## pristine TiN(100), full inhibitor layer of acetylacetone (enol) (bound by Hacac → C5H7O2* + ½ H2), 1.78 nm² supercell, coverage of 3.4 molecules/nm²
r2SCAN+rVV10 results
remark: its electronic state is in doubt
average oxygen–titanium distance for the bonds that attach the adsorbate to the surface: 1.98 angstrom
Bader charge of the largest adsorbed moiety of a molecule, averaged over the molecules: -0.82 e
Δμz of the cell relative to the uninhibited surface, with z along the outward normal and positive meaning positive end outward: 0.19 e Å